## CsBiN (C2/m, No. 12)
PBEsol results
bulk elastic modulus: 11 GPa

## SnGeSi6 (Pmm2), neutral Sn vacancy, 32-atom cell
MGGAC results
largest single-site spin moment (m_max): 0.001 Bohr magnetons

## AgTlSnF₆ (P312, No. 149), neutral Arᵢ defect, 27-atom supercell, referenced to the pure elements
SCAN results
remark: doubtful: it includes the strain energy of another functional's geometry
E_f: 0.2 eV

## ZnNbF₆ (P312, No. 149)
r2SCAN results
a-axis length: 4.958 angstrom
lattice parameter c: 4.796 angstrom
density: 4.428 g/cm³
nearest-neighbor distance averaged over all atoms: 1.990 angstrom
shortest interatomic distance d_min: 1.985 angstrom

## Y3Zn9Al2 (C2/m), Ge substituting for Al, 1 in 4
r2SCAN results
a-axis length: 13.16 angstrom
cell parameter along the b axis: 9.475 angstrom
lattice parameter c: 4.208 angstrom
⟨d⟩ from the doped site to its 8 NNs: 2.765 angstrom
relative change in mean atomic volume: 0.248 %

## Sc₃Zr, (0001) film, approx. thickness 8 Å, Hf instead of the outermost Sc
r2SCAN results
electronic density of states near the Fermi level (within about 0.2 eV): 1.742 states/eV per atom

## RuCuAl₂(110) surface (Fm3̄m, No. 225), 8.4 Å thick film
HSE06 results
calculated energy gap: 0.0 eV

## Ca₃Au₄Sn (R3̄m, No. 166), Pt_Au defect (14-fold site), sublattice concentration 1/16
r2SCAN+SOC results
remark: doubtful: it includes the strain energy of another functional's geometry
substitutional energy: 0.0 eV

## Y12In3Al (P4/mmm)
mBEEF results
electronic density of states near the Fermi level (within about 0.4 eV): 1.208 states/eV per atom

## C38-type MnAlGe, Ti_Mn defect, sublattice concentration 1/8
PBEsol+DMFT results
maximum PM-phase persistent d-shell moment: 2.255 Bohr magnetons
maximum short-time (τ = 0) d-shell moment: 2.771 Bohr magnetons

## Mg3HgS4 (Pmn21), Ag substituting for Mg (site 2 of 2), 1 in 12
r2SCAN results
cell spin magnetic moment: 1 Bohr magnetons
largest single-site spin moment (m_max): 0.222 Bohr magnetons

## NaAgF₄ (Fmmm, No. 69), Mg_Na defect, sublattice concentration 1/4
r2SCAN results
cell spin magnetic moment: 1 Bohr magnetons
largest single-site spin moment (m_max): 0.198 Bohr magnetons

## CdTe, Fe_Cd defect, sublattice concentration 1/16
SCAN results
cell spin magnetic moment: 4 Bohr magnetons
largest single-site spin moment (m_max): 3.396 Bohr magnetons

## K₂SrZn₂S₄(010) surface (C2/m, No. 12), 4.0 Å thick film
PBEsol+D3(BJ) results
ionization potential (IP): 4.2 eV

## Ba₂La₂Co₄O₁₁ (Pmmm, No. 47), neutral V_O defect (site 4 of 6), cell size N_atoms = 38
PBEsol results
electronic density of states near the Fermi level (within about 0.4 eV): 0.700 states/eV per atom
spin polarization around the Fermi energy: -55.47 %
cell spin magnetic moment: 13.29 Bohr magnetons
largest single-site spin moment (m_max): 1.993 Bohr magnetons

## Ba2UMnO6 (Fm-3m)
HSE06 results
largest single-site spin moment (m_max): 4.444 Bohr magnetons

## Pt₂GeSi₂ (P2₁/m, No. 11)
PBEsol results
formation energy from the elements: -0.5 eV/atom

## CoPtNi₂ (I4/mmm, No. 139)
optB86b-vdW results
net spin moment: 0.8 μ_B/atom

## CaMnF₆ (R3̄, No. 148), Cu_Ca defect, sublattice concentration 1/4
r2SCAN+rVV10 results
calculated energy gap between occupied and unoccupied states: 0.000 eV

## ordered Ta₀.₅Nb₀.₅C (P3̄m1, No. 164), O_C defect (next to 4 Nb and 1 Ta), 25% O-doped
r2SCAN results
a-axis length: 3.697 angstrom
lattice parameter c: 8.806 angstrom
⟨d⟩ from the doped site to its 5 NNs: 2.176 angstrom
relative change in mean atomic volume: -0.703 %

## HfCu₂Al (P6₃/mmc, No. 194), neutral Cuᵢ defect, cell size N_atoms = 32
AM05 results
electronic density of states near the Fermi level (within about 0.4 eV): 0.349 states/eV per atom

## CsKCd₂Sb₂ (P3̄m1, No. 164), neutral V_Sb defect, cell size N_atoms = 24
r2SCAN results
average displacement of first-nearest-neighbor atoms away from the defect site: -0.134 angstrom
largest host-atom relaxation distance: 0.134 angstrom

## InGaAs2, (110) film, about 8 Å thick, with P for the outermost As
MS0 results
EA: 3.9 eV

## Hf2Ti2SnS10, sheet
PBEsol results
EA: 5.7 eV

## InGa6As4Sb3 (P1), neutral As vacancy (site 4 of 4), 28-atom cell, from the pure elements
PET-OMat-S+D3(BJ) (machine-learned potential) results
E_f: 2.3 eV

## GaSn2Sb (I-42d), (110) surface, 4.5 Å film
HSE06 results
calculated energy gap: 0.0 eV

## Ba₂ZrTiO₆ (Fm3̄m, No. 225)
LAK results
formation energy from the elements: -3.6 eV/atom

## In₆BiSb₂Se₃ (C2/m, No. 12)
HSE06 results
volume: 27 Å³ per atom

## Al₃Ga₅P₂Sb₆ (Pm, No. 6)
PET-OMat-S (machine-learned potential) results
formation energy from the elements: -0.2 eV/atom

## HfZr₃Sb₂P₂(112̄0) surface (P3m1, No. 156), 9.5 Å thick film
SG4 results
electronic density of states near the Fermi level (within about 0.2 eV): 0.452 states/eV per atom

## CaRhSi (P4/nmm), In substituting for Si, 1 in 8
optB86b-vdW results
electronic density of states near the Fermi level (within about 0.4 eV): 0.530 states/eV per atom

## In₄P₂AsSb (Cm, No. 8), neutral P_Sb defect (site 2 of 2), cell size N_atoms = 32
r2SCAN results
calculated energy gap between occupied and unoccupied states: 0.063 eV